LaRhSn3 (I4mm) by PET-OMAD-S (machine-learned potential) (remark: without LO-TO splitting) → top optical phonon 235 cm-1
Zr4V3CrGe4 (C2/m), at 15 GPa by PBEsol (remark: without LO-TO splitting) → top optical phonon 356 cm-1